{"compound": "geversite (PtSb2)", "method": "r²SCAN+D4", "second-order elastic constant C33 [GPa]": 252, "second-order elastic constant C44 [GPa]": 59.0, "second-order elastic constant C66 [GPa]": 59.0, "expt.": "C44 59 GPa (pyrite, single crystal, 298 K, ultrasonic pulse-echo)"}